Simulation summary

Q: What does harmonic transition-state theory on rev-vdW-DF2 give for the reaction Rh(MeCp)(chd)* + O* → Rh(MeCp)* + cyclo[CH(O)CHCH2CH2CHCH]* on Rh(211) (chd: 1,3-cyclohexadiene) (remark: this method missed its lab check on barriers; the barrier may be too low, as DFT didn't follow the whole path; a lower minimum lies just before the saddle; DFT didn't follow the whole path)?
A: The common logarithm of the rate constant of the forward reaction in s⁻¹ per site, at 200 °C and unit coverages is -2.7, the common logarithm of the rate constant of the forward reaction in s⁻¹ per site, at 300 °C and unit coverages is 0.0 and the common logarithm of the rate constant of the forward reaction in s⁻¹ per site, at 400 °C and unit coverages is 1.9.